Crystal	Method	Remark	Result
amorphous CoBC (atomic ratio Co:B:C = 66:28:6)	r2SCAN meta-GGA	a learned potential made the glass	density ρ 7.91 g/cm³
amorphous GeSeS (atomic ratio Ge:Se:S = 18:65.6:16.4)	a learned potential	-	density ρ 3.658 g/cm³; number density n 31.405 atoms/nm³; mean number of nearest neighbours per atom 2.362